DFT results

C₃Ta₂Tb₂(001) surface in C2/m, No. 12 by r2SCAN → adsorption energy of intact NH₃ (r²SCAN) -0.92 eV
Ca₃Li₆Sn₅(001) surface in Immm, No. 71 by r2SCAN → adsorption energy of intact NH₃ (r²SCAN) -0.83 eV
Ni₂O₄Zn(110) surface in I4₁/a, No. 88 by r2SCAN → adsorption energy of intact NH₃ (r²SCAN) -1.47 eV